First-principles data

Within r2SCAN+rVV10 with HSE06 band edges, a Te-on-Zn antisite defect (Te$_{\mathrm{Zn}}$) in ordered ZnTe$_{0.25}$Se$_{0.75}$ [P$\bar{4}$3m] is found to have an ε(−/2−) − E$_{v}$ of 1.81 eV and an E$_{c}$ − ε(−/2−) of 0.32 eV.
A Zr substitutional on Y (Zr$_{\mathrm{Y}}$) in Y$_{3}$ScO$_{6}$ [Ia$\bar{3}$] was studied in DD-RSH-CAM, where its ε(+/0) − E$_{v}$ equals 6.04 eV, its E$_{c}$ − ε(+/0) equals 0.68 eV, its ε(0/−) − E$_{v}$ equals 6.15 eV and its E$_{c}$ − ε(0/−) equals 0.58 eV.
Within r2SCAN with HSE06 band edges, Li on Cd's site in CdGeAsP [Cc] is found to have an ε(0/−) − E$_{v}$ of 0.01 eV and an E$_{c}$ − ε(0/−) of 1.01 eV.
Interstitial Se in MgZn7Se8 [F-43m] was studied in hybrid DFT (HSE06) (remark: further charges may be stable), where its ε(2+/0) − E$_{v}$ equals 0.31 eV and its E$_{c}$ − ε(2+/0) equals 2.18 eV.
Within DD-RSH-CAM, a Zr substitutional on Sc (Zr$_{\mathrm{Sc}}$) in SrSc$_{2}$S$_{4}$ [Pnma] (site 4c at 0.08 0.25 0.9) (remark: further charges may be stable) is found to have an ε(+/0) − E$_{v}$ of 2.40 eV and an E$_{c}$ − ε(+/0) of 0.37 eV.
Within hybrid DFT (HSE06), a Tm substitutional on Th (Tm$_{\mathrm{Th}}$) in ThNBr [P4/nmm] (remark: 4f levels left out) is found to have an ε(3+/−) − E$_{v}$ of 0.89 eV and an E$_{c}$ − ε(3+/−) of 2.74 eV.
Within r2SCAN with HSE06 band edges, a Co substitutional on Sc (Co$_{\mathrm{Sc}}$) in YScO$_{3}$ [P6$_{3}$cm] is found to have an ε(−/2−) − E$_{v}$ of 4.61 eV and an E$_{c}$ − ε(−/2−) of 0.26 eV.
The Ge-vacancy pair (Ge$_{\mathrm{Y}}$–V$_{\mathrm{O}}$) in C-type Y$_{2}$O$_{3}$ was studied in hybrid DFT (HSE06), where its ε(3+/+) − E$_{v}$ equals 2.72 eV, its E$_{c}$ − ε(3+/+) equals 2.94 eV, its ε(+/−) − E$_{v}$ equals 4.31 eV, its E$_{c}$ − ε(+/−) equals 1.35 eV, its ε(−/2−) − E$_{v}$ equals 4.60 eV and its E$_{c}$ − ε(−/2−) equals 1.06 eV.
Within hybrid DFT (HSE06), a N vacancy (V$_{\mathrm{N}}$) in FeOCl-type TiNI (remark: further charges may be stable) is found to have an ε(3+/2+) − E$_{v}$ of 0.35 eV, an E$_{c}$ − ε(3+/2+) of 0.19 eV, an ε(2+/+) − E$_{v}$ of 0.43 eV, an E$_{c}$ − ε(2+/+) of 0.12 eV, an ε(+/0) − E$_{v}$ of 0.55 eV and an E$_{c}$ − ε(+/0) of 0.00 eV.
K on Ba's site in BaSiO3 [R-3m] (site 6c at 0 0 0.21) was studied in r2SCAN with HSE06 band edges (remark: further charges may be stable), where its ε(0/−) − E$_{v}$ equals 0.91 eV and its E$_{c}$ − ε(0/−) equals 4.40 eV.
The Al-vacancy pair (Al$_{\mathrm{Si}}$–V$_{\mathrm{O}}$) in sinoite (Si$_{2}$N$_{2}$O) was studied in PBE0, where its ε(+/−) − E$_{v}$ equals 2.51 eV.
Within hybrid DFT (HSE06), a Li substitutional on Ca (Li$_{\mathrm{Ca}}$) in Ca$_{5}$Ge$_{3}$O$_{11}$ [P$\bar{1}$] (site 2i at 0.07 0.45 0.75) is found to have an ε(+/−) − E$_{v}$ of 1.01 eV and an E$_{c}$ − ε(+/−) of 4.18 eV.
Within hybrid DFT (HSE06), a Dy substitutional on Mg (Dy$_{\mathrm{Mg}}$) in MgGa$_{4}$O$_{7}$ [C2/c] (remark: 4f levels left out) is found to have an ε(+/0) − E$_{v}$ of 4.47 eV and an E$_{c}$ − ε(+/0) of 0.04 eV.
Nb vacancy in Li3NbO4 [P2/c] was studied in r2SCAN with HSE06 band edges (remark: further charges may be stable), where its ε(0/−) − E$_{v}$ equals 1.95 eV, its E$_{c}$ − ε(0/−) equals 3.53 eV, its ε(−/2−) − E$_{v}$ equals 2.38 eV, its E$_{c}$ − ε(−/2−) equals 3.10 eV, its ε(2−/4−) − E$_{v}$ equals 3.12 eV and its E$_{c}$ − ε(2−/4−) equals 2.35 eV.
S vacancy in KNdS2 [R-3m] was studied in DD-RSH-CAM (remark: further charges may be stable; 4f levels left out), where its ε(2+/+) − E$_{v}$ equals 2.66 eV, its E$_{c}$ − ε(2+/+) equals 1.21 eV, its ε(+/0) − E$_{v}$ equals 3.48 eV and its E$_{c}$ − ε(+/0) equals 0.39 eV.
An O substitutional on P (O$_{\mathrm{P}}$) in BaMg$_{2}$P$_{2}$ [P$\bar{3}$m1] was studied in hybrid DFT (HSE06), where its ε(+/0) − E$_{v}$ equals 1.76 eV and its E$_{c}$ − ε(+/0) equals 0.03 eV.